Q: What does r2SCAN with HSE06 band edges give for a silicon self-interstitial (Si_i) in Lu2SiO5 in #14 (under the most favorable growth conditions for the defect)?
A: The ΔEf(q = -2) with the Fermi energy at the VBM is 15.46 eV.